Calculated properties

According to r²SCAN, F occupying the oxygen site in underdense a-InGaZnO4 (ρ = 5.53 g cm⁻³) (O site originally coordinated by Zn (1.98 Å) and three In (2.15, 2.40 and 2.40 Å)) (remark: a learned potential made the glass; not checked against measurements; one site in one model) has a reaction energy ΔE for V_O (charge 0) + ½F2 → filled site (charge +1) with E_F at the conduction band minimum (negative if favourable) of -4.53 eV and a reaction energy ΔE for V_O (charge +2) + ½F2 → filled site (charge +1) with E_F at the conduction band minimum (negative if favourable) of -3.85 eV.